We ran r2SCAN+rVV10 on a parallel bilayer of CdI2-type ZnBr2 on SnSe2 in AbC AbC stacking (sites lettered from the bottom, anions in capitals, strained to a common lattice) (remark: not checked against measurements; rough, as the fitted sliding curve is poor) and found that its interlayer shear mode of rigid layers is 13.8 cm-1.